Task: estimate the hybrid DFT (HSE06) result for Cu_Si in quartz (silicon(IV) oxide) (P3₂21, trigonal) (most stable configuration of each charge state) (remark: the supercell may bias an open shell's anisotropy; not checked against measurements).
Answer: linear strain dependence of the formation energy under in-plane biaxial tension on (001), defect charge -2, Fermi level pinned at the valence band edge -56 meV/%, dE_f/dε for uniaxial stress ∥ [100] (ε > 0 in tension, q = -2, EF = E_VBM, min. over orientations) -40 meV/% and max. dE_f/dε over orientations (uniaxial stress ∥ [100], tensile ε > 0, q = -2, EF = E_VBM) -4 meV/%